First-principles data

compound	space group	system	theory	remark	result
the gas-phase addition MoO2Cl2 + SiH4 → MoO(SiH3)(OH)Cl2	-	-	CCSD(T)//ωB97X-D3(BJ)	not checked against measurements	ΔrH(298 K) 52.4 kJ mol⁻¹
amorphous SiOCN with 11% H (modelled as Si40O40N18C10H14)	-	one Cl2 molecule	transition-state theory on r2SCAN+rVV10	not checked against measurements; the glass is a bond-switching model; may hold only below about 10^4 Pa; for the intact gas, which may also react with the glass; may be too low, as a cell with no path isn't counted; uncertain by an order of magnitude or more; a real film may be far more permeable	common logarithm of the infinite-dilution permeability in mol m⁻¹ s⁻¹ Pa⁻¹ at T = 25 °C (median of 2 supercells) -23.9
hafnium zirconate (HfZrO4)	Pc	Al–vacancy defect pair (AlHf–VO), polar orthorhombic phase, Hf and Zr in alternate (001) planes, charge 0, spin 1/2, on the O site with 2 Hf and 2 Zr at a mean 2.19 Å, about C1 symmetry, nucleus: Hf with 6 O at 2.03 to 2.21 Å, with the most spin	r2SCAN on HSE06 geometries	hardly checked against measurements for such a metal; the isotropic part lacks core polarization	isotropic hyperfine coupling constant of ¹⁷⁷Hf 126 MHz; ¹⁷⁷Hf anisotropic hyperfine parameter b (A∥ = a + 2b) 9.61 MHz
elementary step SiCl3CH2CHCH2* → CH2CHCH2* + SiCl3* on Si-terminated PtSi(011) (b < a < c setting)	-	-	harmonic transition-state theory on RPBE//rev-vdW-DF2	a lower path, on which other bonds change too, may exist	200 °C forward rate constant, log10(k/s⁻¹) -3.7; 300 °C forward rate constant, log10(k/s⁻¹) -0.7; 400 °C forward rate constant, log10(k/s⁻¹) 1.4; common logarithm of the rate constant of the back reaction in s⁻¹ per site, at 300 °C and unit coverages -3.8; log10 of the reactive sticking coefficient at 300 °C -14.1
(100) crystal face of the δ form of ZnCl2	-	reaction Zn(OCH3)* + Cl* + CH3OH(g) → Zn(OCH3)2* + HCl(g) at a top Zn atom (originally bonded to 4 Cl), 1.82 nm² supercell	HSE06-D3(BJ)//r2SCAN+rVV10	not checked against measurements	reaction energy for uptake of the ligand 0.67 eV
Hf5CuPb3 intermetallic	P6_3/mcm	-	r²SCAN	-	cell parameter a 8.663 Å; cell length c 5.853 Å
aluminum monophosphide (AlP)	F-43m	Lomer dislocation, Burgers vector 1/2⟨110⟩, line along ⟨110⟩, glide plane (001), core structure: 5/7 ring, dipole array with cores 19 Å apart	dielectric-dependent r2SCAN hybrid on r2SCAN geometries	the same calculation in HSE06 missed its lab check; the crystal between the cell's cores is strongly sheared	highest occupied electronic state of the two cores, referenced to the bulk valence band edge (bulk Eg = 2.58 eV) 0.97 eV; lowest unoccupied level relative to the bulk VBM (over both cores, bulk band gap 2.58 eV) 2.34 eV
the fcc Cu(111) / about 5 Å of melt-quenched TiN / fcc Cu(111) junction	-	mean of 3 small samples, listed from the bottom up, close-packed rows parallel, the two leads aligned	r²SCAN	this method missed its lab check; a learned potential made the glass; the film has reacted with the leads; it has moments that may be an artifact	rigid W_sep at the weakest rigid cut 1.99 J/m2; relaxed work of separation at the weakest unrelaxed cut 1.44 J/m2
gas-phase reaction AuMe(N2) → AuMe + N2	-	-	a collision-limit estimate on CCSD(T)//PBE0-D3(BJ)	not checked against measurements	log10 of the upper-bound first-order rate constant (s⁻¹) in the high-pressure limit at 200 °C 11.6; log10 of the upper-bound first-order rate constant (s⁻¹) in the high-pressure limit at 300 °C 12.5; log10 of the upper-bound first-order rate constant (s⁻¹) in the high-pressure limit at 400 °C 13.1
alpha-quartz SiO2	P3221	interstitial Cu, charge +2, spin 1/2, about C1 symmetry, nucleus: O with 2 Si at 1.65 to 1.67 Å and 1 Cu at 2.26 Å, 2.26 Å from the atom with the most spin	DD-PBE0 on HSE06 geometries	-	isotropic hyperfine interaction with the oxygen-17 nucleus -17.6 MHz; ¹⁷O axial hyperfine parameter b with A∥ = a + 2b -4.91 MHz; net unpaired spin inside the atomic Voronoi polyhedron 0.022 electrons
diamond cubic elemental silicon	Fd-3m	Co interstitial (Co_i), charge +1, spin 1, about Td symmetry, nucleus: Si with 4 Si at 2.35 to 2.36 Å, 4.78 Å from the atom with the most spin, mean of 4 alike	PBEsol on HSE06 geometries	the isotropic part lacks core polarization	A_iso(²⁹Si) 2.67 MHz; axial component b of the ²⁹Si hyperfine tensor (A∥ = a + 2b) 0.00 MHz
amorphous In-Ga-Zn oxide (In:Ga:Zn = 2:1:3)	-	Zn atom (bonded to 4 O; 3.49 Å from the defect) at interstitial H (charge -1; as a hydroxyl; nearest metals Zn at 2.5 Å, Zn at 2.6 Å, In at 2.7 Å, In at 2.9 Å and Zn at 2.9 Å)	LAK on r2SCAN geometries	such values missed their lab check; a learned potential made the glass; it may ionize in a larger cell; metals trap two of the electrons, and in HSE06 such forms are almost never as stable as charge +1	⁶⁷Zn quadrupolar coupling constant C_Q 22.9 MHz
bulk LaF3	P-3c1	etch reaction LaF3(s) + THF(g) → LaF3(THF)(g)	RPBE//r2SCAN+rVV10	only r2SCAN+rVV10 has a lab check's verdict	energy of the overall reaction per atom removed 1.69 eV
adsorbed RuO4 on clean InP(110)	-	not dissociated, surface concentration 0.68E14 cm-2	r2SCAN+rVV10	partly dissociated, with a bond stretched by over 18%; at best metastable, as a reacted form is lower in r2SCAN+rVV10	net atoms-in-molecules (Bader) charge on the adsorbate -2.94 e; adsorption-induced vacuum level shift 0.41 eV
elemental rhodium (Rh)	Fm-3m	self-supporting film (orientation (111), thickness 1.76 nm), 8 atomic layers thick, top surface covered by an ordered nitrogen overlayer at 8 atoms nm⁻²	RPBE on rescaled r2SCAN geometries	not checked against measurements; for the clean film: the relaxation wasn't fully converged	surface binding energy per adsorbed N atom with respect to ½ N2 (negative if favourable, not ZPE-corrected) 0.35 eV
gas-phase reaction CH3CH2CH2CH2CH3 → CH3CH2CH2 + C2H5	-	-	a collision-limit estimate on CCSD(T)//PBE0-D3(BJ) with Lindemann falloff	not checked against measurements	log k upper limit (base 10, k in s⁻¹) at 300 °C and 100 Pa N2 -12.4
solid Zr(C7H7)(C5H4Me) (C7H7 has SMILES C1=CC=C[CH-]C=C1)	-	crystalline molecular solid, P21/c symmetry, primitive-cell Z = 4	r2SCAN-D4//rev-vdW-DF2	the same calculation in rev-vdW-DF2 missed its lab check on differences between like compounds	sublimation energy at 0 K without ZPE 94.3 kJ mol⁻¹; enthalpy of sublimation at 298 K 88.7 kJ mol⁻¹; dispersion component (D4) of the static energy of sublimation 54.3 kJ mol⁻¹
gas-phase dissociation ZnMe(SiH3)⁻ → ZnMe⁻ + SiH3	-	-	ωB97M-V//ωB97X-D3(BJ)	not checked against measurements; the ion is at best metastable	dissociation energy (T = 0 K) 2.13 eV
gas-phase dissociative ionization e⁻ + B(OEt)3 → B(OEt)2⁺ + OEt + 2 e⁻	-	-	B2GP-PLYP-D3(BJ)//ωB97X-D3(BJ)	not checked against measurements; a structure keeps a stray imaginary mode	thermochemical threshold Eth(0 K) 11.37 eV
the reaction CH3C(O)O* → CH2C(O)O* + H* on Ir(111)	-	-	rev-vdW-DF2	-	length of the breaking C-H bond in the transition state 1.44 Å; magnitude of the imaginary frequency at the transition state in the rigid-slab approximation 746 cm^-1; q_Bader(ads) at the TS -0.55 e; ΔE_ZPE‡ for the forward reaction -0.17 eV
the gas-phase reaction SiEtCl3 → SiHCl3 + C2H4	-	-	ωB97M-V//PBE0-D3(BJ)	not checked against measurements	HTS − H_reactants at 298 K, single step 351.5 kJ mol⁻¹; Gibbs free energy of activation at 298 K and 1 bar (one step) 355 kJ mol⁻¹; Gibbs free energy of activation at 500 K and 1 bar (one step) 357 kJ mol⁻¹; Gibbs free energy of activation at 700 K and 1 bar (one step) 360 kJ mol⁻¹
3C-carborundum	-	Ni dopant on a Si site (NiSi), total magnetic moment 2 μB for q = 0 and 3 μB for q = -1	DD-r2SCAN + one-dimensional multiphonon theory with HSE06 coupling	other routes probably dominate; such values missed their lab check badly, and real capture can be far faster	direct multiphonon electron capture cross-section at 300 K, charge state 0 3.1e-22 cm²
wurtzite AlN with Sc on 41.7% of the cation sites	-	(0001) film at 0% biaxial strain, one quasi-random Al28Sc20N48 cell	PBEsol	the same calculation in r2SCAN+rVV10 missed its lab check	high-frequency relative permittivity ε∞ perpendicular to c 5.60; ε∞,∥ 5.96
[Sn(HO2)(OH)4(H2O)]⁻ anion in water	-	octahedral, singlet, ligand bound by 1 O, protonated at O; ligand, in any protonation state: peroxide	ωB97M-V/SMD//B3LYP-D4 with no outer waters	-	highest occupied orbital eigenvalue εH -9.322 eV; ε_LUMO (orbital may be diffuse) 0.456 eV; continuum-model energy of solvation -318.5 kJ mol⁻¹; electric dipole moment with respect to the center of mass 5.14 D